Computed values

In2AlP3 [I-4m2] | r2SCAN | density: 4.063 g/cm3 | mean NN distance: 2.467 Å | length of lattice vector a: 4.066 Å | c-axis length: 17.28 Å | P-site bond length averaged over the 4 nearest neighbours: 2.493 Å
InGa4As2Sb3 [R3m] | PBEsol | density: 5.518 g/cm3 | mean NN distance: 2.550 Å | length of lattice vector a: 4.261 Å | c-axis length: 52.18 Å | As-site bond length averaged over the 4 nearest neighbours: 2.558 Å
B2 MgTl, biaxial ε_∥ = +1.5%, (001) plane | PBEsol | density: 7.913 g/cm3 | mean NN distance: 3.148 Å | minimum distance from Mg to its nearest neighbors: 3.148 Å | distance from Mg to its farthest first-shell neighbor: 3.148 Å | out-of-plane strain normal to (001): -1.507 %
Ge3 S5 Se1 [P3m1, trigonal] | PBE+D3(BJ) | density: 4.247 g/cm3 | mean NN distance: 2.436 Å | length of lattice vector a: 3.442 Å | c-axis length: 17.42 Å | Ge-site bond length averaged over the 6 nearest neighbours: 2.442 Å
NiCu6Al [R-3m] | LDA | density: 8.680 g/cm3 | mean NN distance: 2.414 Å | length of lattice vector a: 3.976 Å | c-axis length: 19.58 Å | Ni-site bond length averaged over the 14 nearest neighbours: 2.588 Å
manganese disulphide [Pa-3, cubic], antiferromagnetic order between adjacent (001) planes | PBEsol | density: 4.893 g/cm3 | mean NN distance: 2.265 Å; vs experimental value: MnS2 (hauerite, Pa-3): density = 3.46 g/cm³ (from specific gravity)
Si6 Ta2 V1 [C222, orthorhombic] | PBEsol | density: 7.790 g/cm3 | mean NN distance: 2.515 Å | length of lattice vector a: 4.671 Å | unit-cell parameter b: 8.190 Å | c-axis length: 6.479 Å | V-site bond length averaged over the 10 nearest neighbours: 2.632 Å
Ta3NbIr4 [I4/mmm] | PBE | density: 18.11 g/cm3 | mean NN distance: 2.809 Å | length of lattice vector a: 4.076 Å | c-axis length: 15.51 Å | Ir-site bond length averaged over the 13 nearest neighbours: 2.915 Å
In3Al5N8 [Cm] | PBEsol | density: 5.041 g/cm3 | mean NN distance: 1.936 Å | length of lattice vector a: 21.32 Å | unit-cell parameter b: 3.243 Å | c-axis length: 5.655 Å | ∠(a, c) of the conventional cell: 94.96 deg
Al2 As1 In1 P4 [P3m1, trigonal] | PBEsol | density: 3.469 g/cm3 | mean NN distance: 2.387 Å | length of lattice vector a: 4.117 Å | c-axis length: 11.99 Å | As-site bond length averaged over the 4 nearest neighbours: 2.376 Å
Ni1 Si8 Ti3 [Pm-3m, cubic] | PBE | density: 3.537 g/cm3 | mean NN distance: 2.356 Å | length of lattice vector a: 5.853 Å | Ti-site bond length averaged over the 8 nearest neighbours: 2.637 Å
MgCdO2 [P4/mmm] | PBEsol | density: 6.082 g/cm3 | mean NN distance: 2.258 Å | length of lattice vector a: 3.193 Å | c-axis length: 4.517 Å | Mg-site bond length averaged over the 6 nearest neighbours: 2.258 Å
Co1 F7 Li4 [F-43m, cubic] | PBE | density: 2.493 g/cm3
Al1 Ga3 O6 [Cm, monoclinic] | PBEsol | density: 5.333 g/cm3 | mean NN distance: 1.836 Å | length of lattice vector a: 12.20 Å | unit-cell parameter b: 3.025 Å | c-axis length: 5.767 Å | ∠(a, c) of the conventional cell: 103.6 deg
Ag3 Ru1 [Cmmm, orthorhombic] | PBEsol | density: 11.11 g/cm3 | mean NN distance: 2.725 Å | length of lattice vector a: 2.827 Å | unit-cell parameter b: 4.660 Å | c-axis length: 9.636 Å | Ru-site bond length averaged over the 14 nearest neighbours: 2.922 Å
Br5 Cs3 Na2 [I4/mmm, tetragonal] | PBE | density: 3.274 g/cm3 | mean NN distance: 3.272 Å | length of lattice vector a: 4.998 Å | c-axis length: 34.28 Å | Cs-site bond length averaged over the 6 nearest neighbours: 3.558 Å
Al1 B2 In1 N4 [P3m1, trigonal] | PBE | density: 4.835 g/cm3 | mean NN distance: 1.695 Å | length of lattice vector a: 2.952 Å | c-axis length: 9.989 Å | B-site bond length averaged over the 4 nearest neighbours: 1.720 Å
In3NPAs [P3m1] | r2SCAN | density: 5.606 g/cm3 | mean NN distance: 2.392 Å | length of lattice vector a: 4.022 Å | c-axis length: 19.64 Å | mean first-shell distance at the In site: 2.462 Å
La2Sn [P63/mmc] | PBE | density: 6.803 g/cm3 | mean NN distance: 3.341 Å | length of lattice vector a: 5.674 Å | c-axis length: 6.942 Å | Sn-site bond length averaged over the 11 nearest neighbours: 3.547 Å
Re1 S1 Se1 [P-6m2, hexagonal] | PBE+D3(BJ) | density: 9.210 g/cm3 | mean NN distance: 2.467 Å | length of lattice vector a: 3.164 Å | c-axis length: 12.37 Å | Re-site bond length averaged over the 6 nearest neighbours: 2.467 Å
C8 Hf1 Si7 [Pm, monoclinic] | r2SCAN | density: 4.449 g/cm3 | mean NN distance: 1.896 Å | length of lattice vector a: 5.428 Å | unit-cell parameter b: 3.131 Å | c-axis length: 10.35 Å | ∠(a, c) of the conventional cell: 90.06 deg
Cd3 Ni1 S4 [Amm2, orthorhombic] | PBE | density: 4.590 g/cm3 | mean NN distance: 2.413 Å | length of lattice vector a: 4.098 Å | unit-cell parameter b: 8.142 Å | c-axis length: 11.37 Å | Ni-site bond length averaged over the 4 nearest neighbours: 2.316 Å
Al1 B4 V1 [Pmmm, orthorhombic] | PBE | density: 4.148 g/cm3 | mean NN distance: 1.927 Å | length of lattice vector a: 2.981 Å | unit-cell parameter b: 3.131 Å | c-axis length: 5.196 Å | V-site bond length averaged over the 12 nearest neighbours: 2.331 Å
Fe4 Mn1 Pd2 Pt1 [Pmmm, orthorhombic] | PBE | density: 10.35 g/cm3 | mean NN distance: 2.654 Å | length of lattice vector a: 3.737 Å | unit-cell parameter b: 3.848 Å | c-axis length: 7.656 Å | Fe-site bond length averaged over the 12 nearest neighbours: 2.690 Å